Calculated properties

- V2N [P-31m, no. 162], Bi_V defect, element-rich limits at μi = μi(pure element) or where a vacancy formation energy reaches zero, other compounds neglected: optB86b-vdW on r2SCAN geometries (remark: not checked against measurements) solution energy (V-rich, Bi from bulk Bi) 6.47 eV, solution energy (N-rich, Bi from bulk Bi) 4.83 eV
- the reaction AlCl3* → AlCl2* + Cl* on Al-terminated Al3Ta(110) precovered with 15.1 F per nm², 1.4 nm² cell: optB88-vdW//rev-vdW-DF2 (remark: the same calculation in rev-vdW-DF2 missed its lab check on clean surfaces' barriers; the surface itself rearranges; the layer rearranges into a lower form than its reference; it may split as it lands; counts from the reactant's rearranged layer; the search may have missed a lower arrangement of the layer; may include a further rebuilding of the surface) activation barrier from the adsorbed reactant 0.17 eV
- pristine (010) facet of β-phase Ga2O3, etch step CF3I(g) → CF3 (on 1 O) + I (on 2 Ga), with the surface's Ga-O formed, and Ga-O and Ga-O parted (CF3I breaking its C-I bond), cell area 1.37 nm²: r2SCAN+rVV10 (remark: the surface is metastable, as it has a lower form) I-C distance at the transition state (a bond that the reaction breaks) 2.87 Å
- amorphous SiO2 with 4.1 F per nm², etch step (*O)3SiF + CH3F(g) → (*O)2SiF2 + *OCH3 (CH3F breaking the Si-O back bond), at the Si that starts bonded to F at 1.56, O at 1.61, O at 1.62 and O at 1.64 Å, whose 1.61 Å bond breaks, 1.45 nm² cell: HSE06-D3(BJ)//r2SCAN+rVV10 with a CCSD(T) cluster correction (remark: r2SCAN+rVV10 missed its lab check on barriers; one patch of a glass that a learned potential made; one site of one small amorphous model; other bonds change too; the surface is metastable, as it has a lower form) activation barrier (from the adsorbed state) 2.92 eV, transition-state energy (relative to the separated reactants) 2.62 eV, reverse barrier (from an intermediate) 1.97 eV, overall barrier (largest rise from any state to a later one) 2.92 eV
- Ga7AlAs8 [F-43m], B on Ga's site, an ordered alloy, on the 4a site with 4 As neighbours at a mean 2.46 Å: DFT-r2SCAN Bader charge of the B atom (defect charge 0) 0.25 e
- dissociative electron capture by gaseous TiCl4(NH3) to give TiCl3(NH3)⁻ and atomic chlorine: CCSD(T)//ωB97X-D3(BJ) (remark: not checked against measurements; a large triples correction) thermochemical threshold energy at 0 K 2.00 eV
- gaseous Zr(NCO)(NMe2)3, name: tris(dimethylamido)(isocyanato)zirconium: binary-encounter-Bethe (BEB) theory on Hartree-Fock orbitals with an ωB97M-V threshold (remark: not checked against measurements) peak total electron-impact ionization cross section 31.5 Å², electron energy at the peak of the ionization cross section 78 eV
- vapor-phase ligand metathesis of Rh(CH2CHCH2)3 with Zn(C2H5)2 giving Rh(CH2CHCH2)2(C2H5) and Zn(CH2CHCH2)(C2H5): ωB97X-D3(BJ) Rh-C distance (new bond in the first product) 2.03 Å, Rh-C Mayer bond order (new bond in the first product) 0.96, Hirshfeld charge on the Rh in the first product 0.37 e, Zn-C distance (new bond in the second product) 1.96 Å, Zn-C Mayer bond order (new bond in the second product) 1.02, Hirshfeld charge on the Zn in the second product 0.49 e